[rVV10] Mg2NiBr6 (magnesium nickel bromide) in C2/m, no. 12 (remark: doubtful): electron effective mass m* = 1.51 mₑ
[r2SCAN] Sn2Si5C in I-4, no. 82: electron effective mass m* = 0.25 mₑ
[r2SCAN] LaSc3O6 (lanthanum scandium oxide) in R3, no. 146 (remark: doubtful): electron effective mass m* = 3.83 mₑ
[OFR2] KMgSbBr6 in P312, no. 149 (remark: doubtful): electron effective mass m* = 1.00 mₑ
[rVV10] TlNbOBr4 in C2, no. 5, two-dimensional crystal, 1 monolayer: electron effective mass m* = 0.59 mₑ
[LDA] In2Te5 (diindium pentatelluride) in C2/m, no. 12: electron effective mass m* = 0.31 mₑ
[PBEsol] SnSi4CGe4 in P1, no. 1 (remark: doubtful: the gap is so narrow that the bands may be inverted): electron effective mass m* = 0.25 mₑ
[r2SCAN+rVV10] PbCdI4 (lead cadmium iodide) in C2/m, no. 12: electron effective mass m* = 0.41 mₑ
[rev-vdW-DF2] CaMgP2Te6 in R3, no. 146: electron effective mass m* = 0.80 mₑ
[HSE06+D3(BJ)] Al2Se3 (dialuminum triselenide) in Cmc2_1, no. 36: electron effective mass m* = 0.46 mₑ
[BEEF-vdW] CsKMg2SbAs in Imm2: electron effective mass m* = 0.14 mₑ
[r2SCAN+SOC] MgZn2SSe2 in I-4m2, no. 119: electron effective mass m* = 0.18 mₑ